Calculated properties

formula	symmetry	system	measured	functional	remark	low-frequency dielectric constant
LuCuOTe	P4/nmm	-	-	PBEsol	-	19.8
trigonal cesium silver rhodium chloride Cs2AgRhCl6	P-3m1	under biaxial strain of +1% in the (10-10) plane	-	r²SCAN	-	6.4
tetragonal lithium thallium aluminum selenide Li2TlAlSe4	I-4	-	-	r²SCAN	-	9.7
orthorhombic CdMg2S2Se2Zn	Amm2	-	-	PBEsol	-	8.5
tetragonal Br4I2K2Te	I4/m	using the Rb2TeBr4I2 cell parameters	-	PBEsol	-	10.6
monoclinic sodium gold carbide NaAuC2	C2/m	-	-	r²SCAN	-	7.6
monoclinic Na2S3Sc2Te	C2	using the Na2Al2S3Te cell parameters	-	PBEsol	-	8.9
rhombohedral lanthanum scandium oxide LaScO3	R-3	-	LaScO3 (Pnma): static permittivity = 30 (298 K)	r²SCAN	-	22.3
tetragonal Cd2N4SiSn	I-4	using the Zn2SnSiN4 cell parameters	-	r²SCAN	-	9.3
α-O2Te	P4_12_12	-	static permittivity = 23.4 (single crystal, 298 K)	PBEsol	-	26.2
BaIn2TeSe3	C2	-	-	PBEsol	-	12.7
MgSn2O5	Cmcm	-	-	PBEsol	-	9.9
orthorhombic barium tin fluoride BaSnF4	Amm2	using the BaGeF4 cell parameters	-	PBEsol	-	10.7
cubic Ca4F3H5	P-43m	-	-	LDA	-	8.5
tetragonal beryllium thallium aluminum selenide BeTlAlSe4	I-4	-	-	PBEsol	doubtful	13.1
cubic gold vanadium telluride Au3VTe4	P-43m	-	-	PBEsol	doubtful	15.8
Rb3CdH5	I4/mcm	-	-	r²SCAN	-	8.1
monoclinic ordered In0.5Ga0.5Se	Cc	-	-	PBEsol	doubtful	28.3
FrInSe2	R-3m	-	-	r2SCAN+D3(BJ)-ATM	-	14.6
MgGa2HfO6	R3	+2.4% uniaxial strain along [11-20], other dimensions held	-	r²SCAN	-	16.5
tetragonal cesium sodium tantalum telluride Cs2NaTaTe4	I-42m	-	-	PBEsol	doubtful	8.6
cubic beryllium oxide BeO2	Pa-3	under biaxial strain of +2% in the (001) plane, other dimensions fixed	-	r²SCAN	-	20.8
monoclinic scandium vanadium oxide ScVO4	P2/c	-0.8% strain applied along the [010] axis	-	r²SCAN	doubtful: two programs disagree under PBEsol	40.9
MgZnSe2	P3m1	-	-	PBEsol	-	8.8